Computed values

Calculations on NaO2Cl in C2/c with DFT (r2SCAN) yield a calculated energy gap of 2.95 eV.

Calculations on Hf2TiNbN in P4/mmm with DFT (r2SCAN) yield a DOS near EF (about ±0.2 eV) of 0.571 states/eV per atom, a shear modulus (VRH average) of 94.16 GPa, a Hill Young's modulus EH of 239.0 GPa, a stiffness matrix element C11 of 281.1 GPa, a stiffness matrix element C12 of 110.2 GPa and a stiffness matrix element C13 of 126.8 GPa.